Computed values

At the r²SCAN level, an O atom (bonded to 1 In, 2 Ga and 1 Zn; 3.41 Å from the defect) at an O vacancy (charge +2; the missing O was bonded to 1 In, 1 Ga and 2 Zn; nearest metals Zn at 1.9 Å, Ga at 2.1 Å, Zn at 2.5 Å, In at 3.0 Å and Ga at 3.1 Å) in InGaZnO4 with an amorphous structure (remark: such values missed their lab check; a learned potential made the glass) shows a ¹⁷O QCC (C_Q) of 2.02 MHz and an electric field gradient asymmetry parameter of 0.70.